Calculated properties

RbBaTeF in P4/nmm was studied in AM05 (remark: doubtful: it includes the strain energy of another functional's geometry), where its formation enthalpy equals -2.10 eV atom⁻¹.

Within PBEsol, CaMnZnF6 in P312 is found to have a formation enthalpy of -2.78 eV atom⁻¹.

K2CaH4 in I4/mmm was studied in LAK, where its formation enthalpy equals -0.45 eV atom⁻¹.

Within PBEsol, Ag7Al in Fm-3m is found to have a formation enthalpy of -0.05 eV atom⁻¹.

Within rev-vdW-DF2, V2Al in I4/mmm (remark: doubtful: it includes the strain energy of another functional's geometry) is found to have a formation enthalpy of -0.17 eV atom⁻¹.

Within PET-OMat-S (machine-learned potential), Pt2FeSi in Fmmm is found to have a formation enthalpy of -0.44 eV atom⁻¹.

Within SevenNet-0 (machine-learned potential), Hf4GaS8 in F-43m is found to have a formation enthalpy of -1.39 eV atom⁻¹.

Fe2PtCu8 in C2/m was studied in TM (remark: doubtful: it includes the strain energy of another functional's geometry), where its formation enthalpy equals 0.04 eV atom⁻¹.